DFT results

Pm-3m ScPt(110) on Pa-3 MgSe2(110) by r2SCAN+rVV10 with HSE06 band edges (remark: this method failed a lab check: a barrier's change between two metals on one substrate) -> electron barrier 0.61 eV, hole barrier 2.05 eV
Ag(111)–1L SnS2 interface by r2SCAN+rVV10 with HSE06 band edges (remark: this method failed a lab check: a barrier's change between two contacts, against spectra) -> electron barrier 0.138 eV, hole barrier 2.325 eV
LaGe–InAlAs2(110) interface by r2SCAN with HSE06 band edges (remark: this method failed its lab check) -> electron barrier 0.33 eV, hole barrier 1.03 eV
TiTe–GaN(0001) interface by r2SCAN with HSE06 band edges (remark: this method failed its lab check) -> electron barrier 0.20 eV, hole barrier 2.96 eV
Pt3Sn(111)/SrSnO3(001) (orthorhombic perovskite structure) by r2SCAN+rVV10 with HSE06 band edges -> electron barrier 0.94 eV
VPt–ZnO(10-10) interface by r2SCAN with HSE06 band edges (remark: this method failed its lab check) -> electron barrier -0.06 eV, hole barrier 2.56 eV
TiIr–GaN(10-10) interface by r2SCAN with HSE06 band edges (remark: this method failed its lab check) -> electron barrier 0.59 eV, hole barrier 2.56 eV
ScAlN2(010) [Pmc21] [wurtzite (10-10)] contacted by TiW(100) [Fd-3m] [bcc (100)] by r2SCAN+rVV10 with HSE06 band edges (remark: this method failed a lab check: a barrier's change between two metals on one substrate) -> electron barrier 1.60 eV, hole barrier 2.61 eV
Cs2PtC2(10-10) [P-3m1] contacted by Ag(111) [Fm-3m] by r2SCAN+rVV10 with HSE06 band edges (remark: this method failed a lab check: a barrier's change between two metals on one substrate) -> electron barrier 1.47 eV, hole barrier 0.04 eV
YB12–3C-SiC(110) interface by r2SCAN with HSE06 band edges (remark: this method failed its lab check) -> electron barrier 0.30 eV, hole barrier 1.92 eV
LaIr5–Ge(100) interface by r2SCAN with HSE06 band edges (remark: this method failed its lab check) -> electron barrier 0.46 eV, hole barrier 0.19 eV
RbDyS2(0001) [R-3m] contacted by TiH2(101) [I4/mmm] by r2SCAN+rVV10 with HSE06 band edges (remark: this method failed a lab check: a barrier's change between two metals on one substrate; 4f levels left out) -> electron barrier 2.85 eV, hole barrier 0.29 eV
PtSi–Si(111) interface, with segregated Al by r2SCAN with HSE06 band edges (remark: this method failed its lab check) -> electron barrier 0.65 eV, hole barrier 0.47 eV
AuIn2–Ge(111) interface by r2SCAN with HSE06 band edges (remark: this method failed its lab check) -> electron barrier 0.71 eV, hole barrier -0.06 eV
TiSi–AlGaN2(000-1) interface by r2SCAN with HSE06 band edges (remark: this method failed its lab check) -> electron barrier 1.40 eV, hole barrier 2.79 eV
Sc2S3(001) [Fddd] contacted by HfN(100) [Fm-3m] by r2SCAN+rVV10 with HSE06 band edges (remark: this method failed a lab check: a barrier's change between two metals on one substrate) -> electron barrier 0.20 eV, hole barrier 1.73 eV
Cmcm CaAg(010) on P42/nmc HfO2(100) by r2SCAN+rVV10 with HSE06 band edges (remark: this method failed a lab check: a barrier's change between two metals on one substrate) -> electron barrier 1.60 eV, hole barrier 4.71 eV
amorphous La0.7Ga0.3O1.5 on 4H-SiC by r2SCAN with hybrid band edges (remark: a learned potential made the glass; this method failed a lab check: barrier for electrons) -> electron barrier 0.112 eV
Sn–4H-SiC(0001) interface by r2SCAN with HSE06 band edges (remark: this method failed its lab check) -> electron barrier 1.18 eV, hole barrier 1.96 eV
TaNi2Ga–O-terminated diamond(110) interface by r2SCAN with HSE06 band edges (remark: this method failed its lab check) -> electron barrier 3.23 eV, hole barrier 2.07 eV
As2Se3(010) [P21/c] contacted by Ni3Se2(10-11) [R32] by r2SCAN+rVV10 with HSE06 band edges (remark: this method failed a lab check: a barrier's change between two metals on one substrate) -> electron barrier 0.83 eV, hole barrier 1.13 eV
TiC–H-terminated diamond(111) interface by r2SCAN with HSE06 band edges (remark: this method failed its lab check) -> electron barrier 4.83 eV, hole barrier 0.47 eV
C49-TiSi2(010)/Si(001):Co_Ti, interface site, 1.69·10¹⁴ at./cm² by r2SCAN meta-GGA (remark: another sort of site lies lower; a lone dopant may differ; an idealized interface; this method failed its lab check) -> electron barrier 0.44 eV, hole barrier 0.34 eV
VCoSi–CdSe(10-10) interface by r2SCAN with HSE06 band edges (remark: this method failed its lab check) -> electron barrier -0.04 eV, hole barrier 1.46 eV